DFT results

Crystal; Symmetry; Method; Calculated minimum direct energy gap [eV]
Mg4Se5Sn4Te3; Cmm2; rev-vdW-DF2; 0.852